First-principles data

PrP in Fm-3m, electrons by HSE → absolute Seebeck coefficient S(T = 900 K) at doping level N = 1e+18 cm⁻³ -8 uV/K, absolute Seebeck coefficient S(T = 900 K) at doping level N = 1e+19 cm⁻³ -9 uV/K, absolute Seebeck coefficient S(T = 900 K) at doping level N = 1e+20 cm⁻³ -19 uV/K, absolute Seebeck coefficient S(T = 900 K) at doping level N = 1e+21 cm⁻³ -47 uV/K
CaYCuSeS2 in Cmcm, positive charge carriers (holes) by r2SCAN+SOC → absolute Seebeck coefficient S(T = 900 K) at doping level N = 1e+18 cm⁻³ 729 uV/K, absolute Seebeck coefficient S(T = 900 K) at doping level N = 1e+19 cm⁻³ 533 uV/K, absolute Seebeck coefficient S(T = 900 K) at doping level N = 1e+20 cm⁻³ 336 uV/K, absolute Seebeck coefficient S(T = 900 K) at doping level N = 1e+21 cm⁻³ 145 uV/K
NaCd4P3 in R-3m, positive charge carriers (holes) by r2SCAN+SOC (remark: The undoped crystal's own electrons and holes change the coefficient by 10 μV/K or more up to 10¹⁸ per cm³ at 600 K and up to 10¹⁹ at 900 K, and the second set's often at heavier doping and lower temperature too. Those values, of which some even have their sign reversed, hang on the gap, and on giving electrons and holes the same relaxation time. r2SCAN usually makes a gap too narrow. HSE06 gives these bands a gap of 0.65 eV) → absolute Seebeck coefficient S(T = 900 K) at doping level N = 1e+18 cm⁻³ -132 uV/K, absolute Seebeck coefficient S(T = 900 K) at doping level N = 1e+19 cm⁻³ 269 uV/K, absolute Seebeck coefficient S(T = 900 K) at doping level N = 1e+20 cm⁻³ 246 uV/K, absolute Seebeck coefficient S(T = 900 K) at doping level N = 1e+21 cm⁻³ 108 uV/K
CaZn2P2 in P-3m1, electrons as charge carriers by r2SCAN+SOC (remark: The undoped crystal's own electrons and holes change the coefficient by 10 μV/K or more up to 10¹⁸ per cm³ at 900 K, and the second set's often at heavier doping and lower temperature too. Those values hang on the gap, and on giving electrons and holes the same relaxation time. r2SCAN usually makes a gap too narrow. HSE06 gives these bands a gap of 1.51 eV) → absolute Seebeck coefficient S(T = 900 K) at doping level N = 1e+18 cm⁻³ -656 uV/K, absolute Seebeck coefficient S(T = 900 K) at doping level N = 1e+19 cm⁻³ -474 uV/K, absolute Seebeck coefficient S(T = 900 K) at doping level N = 1e+20 cm⁻³ -281 uV/K, absolute Seebeck coefficient S(T = 900 K) at doping level N = 1e+21 cm⁻³ -116 uV/K
Ba2Lu2O5 in P4/mmm, electrons as charge carriers by r2SCAN+SOC → absolute Seebeck coefficient S(T = 900 K) at doping level N = 1e+18 cm⁻³ -591 uV/K, absolute Seebeck coefficient S(T = 900 K) at doping level N = 1e+19 cm⁻³ -394 uV/K, absolute Seebeck coefficient S(T = 900 K) at doping level N = 1e+20 cm⁻³ -205 uV/K, absolute Seebeck coefficient S(T = 900 K) at doping level N = 1e+21 cm⁻³ -68 uV/K
SnGe3Te4 in Pmn21, positive charge carriers (holes) by HSE06+SOC → absolute Seebeck coefficient S(T = 900 K) at doping level N = 1e+18 cm⁻³ 265 uV/K, absolute Seebeck coefficient S(T = 900 K) at doping level N = 1e+19 cm⁻³ 425 uV/K, absolute Seebeck coefficient S(T = 900 K) at doping level N = 1e+20 cm⁻³ 261 uV/K, absolute Seebeck coefficient S(T = 900 K) at doping level N = 1e+21 cm⁻³ 104 uV/K
RhSi3P3 in P21, electrons as charge carriers by r2SCAN+SOC → absolute Seebeck coefficient S(T = 900 K) at doping level N = 1e+18 cm⁻³ -721 uV/K, absolute Seebeck coefficient S(T = 900 K) at doping level N = 1e+19 cm⁻³ -527 uV/K, absolute Seebeck coefficient S(T = 900 K) at doping level N = 1e+20 cm⁻³ -330 uV/K, absolute Seebeck coefficient S(T = 900 K) at doping level N = 1e+21 cm⁻³ -146 uV/K
hexagonal Pr(OH)3, positive charge carriers (holes) by HSE → absolute Seebeck coefficient S(T = 900 K) at doping level N = 1e+18 cm⁻³ 719 uV/K, absolute Seebeck coefficient S(T = 900 K) at doping level N = 1e+19 cm⁻³ 521 uV/K, absolute Seebeck coefficient S(T = 900 K) at doping level N = 1e+20 cm⁻³ 326 uV/K, absolute Seebeck coefficient S(T = 900 K) at doping level N = 1e+21 cm⁻³ 159 uV/K
Mg3Ga2S6 in R3, electrons as charge carriers by HSE06+SOC → absolute Seebeck coefficient S(T = 900 K) at doping level N = 1e+18 cm⁻³ -505 uV/K, absolute Seebeck coefficient S(T = 900 K) at doping level N = 1e+19 cm⁻³ -310 uV/K, absolute Seebeck coefficient S(T = 900 K) at doping level N = 1e+20 cm⁻³ -136 uV/K
BaZrTeO6 in P-31c, holes by HSE06+SOC → absolute Seebeck coefficient S(T = 900 K) at doping level N = 1e+18 cm⁻³ 811 uV/K, absolute Seebeck coefficient S(T = 900 K) at doping level N = 1e+19 cm⁻³ 612 uV/K, absolute Seebeck coefficient S(T = 900 K) at doping level N = 1e+20 cm⁻³ 414 uV/K, absolute Seebeck coefficient S(T = 900 K) at doping level N = 1e+21 cm⁻³ 218 uV/K
BaSrTiSe4 in P21/m, positive charge carriers (holes) by HSE06+SOC → absolute Seebeck coefficient S(T = 900 K) at doping level N = 1e+18 cm⁻³ 716 uV/K, absolute Seebeck coefficient S(T = 900 K) at doping level N = 1e+19 cm⁻³ 518 uV/K, absolute Seebeck coefficient S(T = 900 K) at doping level N = 1e+20 cm⁻³ 320 uV/K, absolute Seebeck coefficient S(T = 900 K) at doping level N = 1e+21 cm⁻³ 122 uV/K
olivine LiMgAsO4, electrons as charge carriers by HSE06+SOC → absolute Seebeck coefficient S(T = 900 K) at doping level N = 1e+18 cm⁻³ -548 uV/K, absolute Seebeck coefficient S(T = 900 K) at doping level N = 1e+19 cm⁻³ -351 uV/K, absolute Seebeck coefficient S(T = 900 K) at doping level N = 1e+20 cm⁻³ -168 uV/K